{"compound": "cyclo[CCCH2CH2CCCH2CH]* + O* → cyclo[CCCH2CH2CCCHCH]* + OH* on Ru(0001)", "method": "RPBE//rev-vdW-DF2", "activation barrier from the separately adsorbed reactants [eV]": 1.67}
{"compound": "monoclinic indium gallium zinc oxide (InGaZnO4)", "space_group": "P2/m, No. 10", "system": "defect pair of fluorine at an interstitial site and hydrogen at an interstitial site, Ga and Zn ordered in rows, charge +1, spin 1/2, about C1 symmetry, nucleus: Zn with 4 O at 1.96 to 2.02 Å, 2.02 Å from the atom with the most spin", "method": "DD-PBE0 on HSE06 geometries", "remark": "a lower, rearranged state exists; the isotropic part lacks core polarization", "isotropic ⁶⁷Zn hyperfine coupling a [MHz]": -12.1, "axial ⁶⁷Zn hyperfine coupling b (A∥ = a + 2b) [MHz]": -0.96}
{"compound": "the intermediate in the aqueous cleavage of the Si-H bond of Si(GeH3)(SiH3)2-H (a cluster model of SiGe) by water", "system": "3 further explicit waters, in pure water, associative path; at this point: adduct", "method": "B3LYP-D4/C-PCM", "Si-H distance (bond to the leaving group) [Å]": 1.486, "Si-O distance (new bond) [Å]": 1.797, "angle between the new bond and the bond to the leaving group [degrees]": 97}
{"compound": "C15 TaV2", "space_group": "Fd-3m", "method": "r2SCAN", "lattice constant a [Å]": 7.101, "measured": "a = 7.16 Å (MgCu2 type, neutron diffraction)"}